the deprotonation of aqueous [Fe(C6H5N3)(H2O)5]³⁺ to give [Fe(C6H5N3)(OH)(H2O)4]²⁺ and H⁺ (ligand, in any protonation state: benzotriazole) was studied in ωB97M-V/SMD//B3LYP-D4 with 12 explicit outer waters (remark: this method missed its lab check; the method's mean absolute error on like measurements is 1.6 log units; a structure keeps a stray imaginary mode), where its negative base-10 logarithm of the acid dissociation constant at 25 °C equals 1.6 and its standard Gibbs energy of reaction (Δ_rG°) at 25 °C equals 9.1 kJ/mol.
Within PBE0-D3(BJ)/SMD//B3LYP-D4 with no outer waters and a literature proton hydration energy, MoO2(C2H3O2)(OH)(H2O)2(aq) = MoO3(C2H3O2)⁻ + 2 H2O + H⁺ (ligand, in any protonation state: acetate) (remark: the same calculation in ωB97M-V/SMD missed its lab check; the method's mean absolute error on like measurements is 4.1 log units) is found to have a negative base-10 logarithm of the acid dissociation constant at 25 °C of -1.3.
Within DLPNO-CCSD(T)/CBS//B3LYP-D4 plus ωB97M-V/SMD solvation with no outer waters and a literature proton hydration energy, the dissociation of aqueous [Sb(OH)5(H2O)] into H⁺ and [Sb(OH)6]⁻ (remark: the same calculation in ωB97M-V/SMD missed its lab check; the method's mean absolute error on like measurements is 4.4 log units) is found to have a negative base-10 logarithm of the acid dissociation constant at 25 °C of 1.6.
Within LC-ωPBE-D3(BJ)/SMD//B3LYP-D4 with no outer waters and a literature proton hydration energy, the reaction [Ru(NO3)(H2O)5]⁺(aq) ⇌ [Ru(NO3)(OH)(H2O)4](aq) + H⁺(aq) (ligand, in any protonation state: nitrate) (remark: the same calculation in ωB97M-V/SMD missed its lab check; the method's mean absolute error on like measurements is 4.1 log units) is found to have a negative base-10 logarithm of the acid dissociation constant at 25 °C of 14.1.
Within r²SCAN-D4/SMD//B3LYP-D4 with 12 explicit outer waters, the aqueous equilibrium [FeF3(H2O)3] ⇌ [FeF3(OH)(H2O)2]⁻ + H⁺ (remark: the same calculation in ωB97M-V/SMD missed its lab check; the method's mean absolute error on like measurements is 2.6 log units) is found to have a negative base-10 logarithm of the acid dissociation constant at 25 °C of 3.4.
the dissociation of [Zr(OH)5(H2O)]⁻ into [Zr(OH)6]²⁻ and H⁺ in water was studied in LC-ωPBE-D3(BJ)/SMD//B3LYP-D4 with no outer waters and a literature proton hydration energy (remark: the same calculation in ωB97M-V/SMD missed its lab check; the method's mean absolute error on like measurements is 4.1 log units), where its negative base-10 logarithm of the acid dissociation constant at 25 °C equals 15.8.
the aqueous equilibrium [Ga(C6H5O2)(H2O)4]²⁺ ⇌ [Ga(C6H4O2)(H2O)4]⁺ + H⁺ (ligand, in any protonation state: catecholate) was studied in PBE0-D3(BJ)/SMD//B3LYP-D4 with no outer waters and a literature proton hydration energy (remark: the same calculation in ωB97M-V/SMD missed its lab check; the method's mean absolute error on like measurements is 4.1 log units), where its negative base-10 logarithm of the acid dissociation constant at 25 °C equals -3.7.
Within ωB97M-V/SMD//B3LYP-D4 with 12 explicit outer waters plus a DLPNO-CCSD(T) correction found without them, the formation of [Sb(OH)4]⁻ from [Sb(OH)3] and H2O in aqueous solution with release of H⁺ (remark: the same calculation in ωB97M-V/SMD missed its lab check; the method's mean absolute error on like measurements is 1.9 log units) is found to have a negative base-10 logarithm of the acid dissociation constant at 25 °C of 14.1.
the deprotonation of aqueous [Ru(NH3)2(H2O)4]³⁺ to give [Ru(NH3)2(OH)(H2O)3]²⁺ and H⁺ was studied in ωB97M-V/C-PCM//B3LYP-D4 with no outer waters and a literature proton hydration energy (remark: the same calculation in ωB97M-V/SMD missed its lab check), where its negative base-10 logarithm of the acid dissociation constant at 25 °C equals -11.4.
the deprotonation of aqueous [Al(H2O)6]³⁺ to give [Al(OH)(H2O)5]²⁺ and H⁺ was studied in ωB97M-V/SMD//B3LYP-D4 with 12 explicit outer waters plus a DLPNO-CCSD(T) correction found without them (remark: the same calculation in ωB97M-V/SMD missed its lab check; the method's mean absolute error on like measurements is 1.9 log units), where its negative base-10 logarithm of the acid dissociation constant at 25 °C equals 4.1.
Within PBE0-D3(BJ)/SMD//B3LYP-D4 with no outer waters and a literature proton hydration energy, the deprotonation of [Mn(OH)2(H2O)3] in water to give [Mn(OH)3(H2O)]⁻, H2O and H⁺ (remark: the same calculation in ωB97M-V/SMD missed its lab check; the method's mean absolute error on like measurements is 4.1 log units) is found to have a negative base-10 logarithm of the acid dissociation constant at 25 °C of 13.8.
the dissociation of [TaCl2(OH)4]⁻ into [TaOCl2(OH)3]²⁻ and H⁺ in water was studied in ωB97M-V/SMD//B3LYP-D4 with 12 explicit outer waters (remark: this method missed its lab check; the method's mean absolute error on like measurements is 1.6 log units), where its negative base-10 logarithm of the acid dissociation constant at 25 °C equals 2.3 and its standard Gibbs energy of reaction (Δ_rG°) at 25 °C equals 12.9 kJ/mol.